First-principles data

HSE06+BSE run on BaSnF6 (No. 225) finished: exciton binding energy (lowest direct state) = 3.324 eV, energy of the lowest optically active exciton = 5.616 eV, refractive index n at 589 nm with electron-hole interaction = 1.423
r2SCAN run on HfCuAl (No. 129) finished: E_form = -0.29 eV per atom